- 1L-SiH/1L-BiITe: r2SCAN+rVV10 with HSE06 band edges (remark: this method failed a lab check: barrier for holes) VBO (BiITe relative to SiH) -0.215 eV
- epsilon-Hf₃N₂: r2SCAN+rVV10 shear modulus 154 GPa, modulus of elasticity in tension 377 GPa
- SnPb₃Ca₄ (space group P4/mmm, #123): GGA-PBEsol ρ 6.64 g/cc, E_compound − E_competing phases 6 meV/atom, Fermi-level density of states 0.32 per eV per atom
- GaSb₀.₅As₀.₅/AlAs interface, coherently strained to (001)-oriented In₀.₃₇₅Ga₀.₆₂₅As: HSE06 + SOC CBO (AlAs relative to GaSb0.5As0.5) 0.0143 eV, VBO (GaSb0.5As0.5 relative to AlAs) 0.946 eV, calculated band gap Eg of GaSb0.5As0.5 0.793 eV, calculated band gap Eg of AlAs 1.75 eV